DFT results

Formula & Space group & Case & Functional & Result \\
\hline
ScAuAg$_{2}$ & P4mm & - & r2SCAN & basal-plane ρλ 16.19 10⁻¹⁶ Ω m²; ρλ figure of merit for c-axis transport 9.369 10⁻¹⁶ Ω m² \\
TaZrC & P3m1 & cell parameters taken from HfZrC & r2SCAN+rVV10 & basal-plane ρλ 10.20 10⁻¹⁶ Ω m²; ρλ figure of merit for c-axis transport 8.238 10⁻¹⁶ Ω m² \\
Co2GaAl & P4/mmm & - & BEEF-vdW & basal-plane ρλ 15.11 10⁻¹⁶ Ω m²; ρλ figure of merit for c-axis transport 18.26 10⁻¹⁶ Ω m² \\
LaCd$_{5}$ & P6/mmm & - & PBEsol & basal-plane ρλ 21.41 10⁻¹⁶ Ω m²; ρλ figure of merit for c-axis transport 14.97 10⁻¹⁶ Ω m²; ν$_{VRH}$ 0.296; longitudinal wave speed c$_{L}$ in a polycrystal 3.592 km/s; polycrystalline transverse sound velocity 1.933 km/s; elastic-constant Debye temperature T$_{D}$ 224.8 K \\
SrGe$_{2}$ & R$\bar{3}$m & - & PBEsol & basal-plane ρλ 74.27 10⁻¹⁶ Ω m²; ρλ figure of merit for c-axis transport 45.67 10⁻¹⁶ Ω m²; ν$_{VRH}$ 0.199; longitudinal wave speed c$_{L}$ in a polycrystal 4.521 km/s; polycrystalline transverse sound velocity 2.772 km/s; elastic-constant Debye temperature T$_{D}$ 307.7 K \\
LuCd$_{2}$ & P6/mmm & - & r2SCAN & basal-plane ρλ 12.93 10⁻¹⁶ Ω m²; ρλ figure of merit for c-axis transport 7.453 10⁻¹⁶ Ω m² \\
MoNiAu2 & P4mm & - & r2SCAN & basal-plane ρλ 8.304 10⁻¹⁶ Ω m²; ρλ figure of merit for c-axis transport 13.39 10⁻¹⁶ Ω m² \\
SrAu$_{2}$AgAl$_{2}$ & P$\bar{3}$m1 & - & PBEsol & basal-plane ρλ 12.11 10⁻¹⁶ Ω m²; ρλ figure of merit for c-axis transport 82.20 10⁻¹⁶ Ω m²; ν$_{VRH}$ 0.296; longitudinal wave speed c$_{L}$ in a polycrystal 3.771 km/s; polycrystalline transverse sound velocity 2.031 km/s; elastic-constant Debye temperature T$_{D}$ 246.0 K \\
Ru$_{2}$GeAl & P4/mmm & - & r2SCAN & basal-plane ρλ 8.960 10⁻¹⁶ Ω m²; ρλ figure of merit for c-axis transport 9.781 10⁻¹⁶ Ω m² \\
Sc$_{3}$Zn$_{2}$Cd & P4/mmm & - & PBEsol & basal-plane ρλ 12.47 10⁻¹⁶ Ω m²; ρλ figure of merit for c-axis transport 13.65 10⁻¹⁶ Ω m²; ν$_{VRH}$ 0.266; longitudinal wave speed c$_{L}$ in a polycrystal 5.045 km/s; polycrystalline transverse sound velocity 2.850 km/s; elastic-constant Debye temperature T$_{D}$ 353.6 K \\
CdSc$_{2}$O & R3m & cell parameters taken from MgSc$_{2}$O & r2SCAN & basal-plane ρλ 13.37 10⁻¹⁶ Ω m²; ρλ figure of merit for c-axis transport 43.65 10⁻¹⁶ Ω m² \\
Zr$_{2}$Cd & I4/mmm & - & PBEsol & basal-plane ρλ 12.13 10⁻¹⁶ Ω m²; ρλ figure of merit for c-axis transport 15.27 10⁻¹⁶ Ω m² \\